Computed values

DFT (r2SCAN) gives Ir5RhSi4 (space group C2/m) a formation energy per atom of -0.71 eV atom⁻¹. DFT-PBEsol gives AgIn₃As₂S₂ (space group P4̄m2) a formation energy per atom of -0.30 eV atom⁻¹. DFT-PBEsol gives MgYZnGa (space group F4̄3m) a formation energy per atom of -0.41 eV atom⁻¹. DFT (r2SCAN) predicts that CdHgMg₄S₆ (space group P3m1) has a formation energy per atom of -1.28 eV atom⁻¹. hybrid DFT (HSE06) gives YScGa₂N₄ (space group P4mm) a formation energy per atom of -0.92 eV atom⁻¹. r²SCAN+D4 predicts that Cd₂Hg₄Se₃S₃ (space group P1) has a formation energy per atom of -0.43 eV atom⁻¹. PET-MAD-S 1.6 (machine-learned potential) gives PbHg₃S₄ (space group I4̄2m) a formation energy per atom of -0.27 eV atom⁻¹. r²SCAN+SOC predicts that AuPdSn (space group P4/nmm) has a formation energy per atom of -0.30 eV atom⁻¹.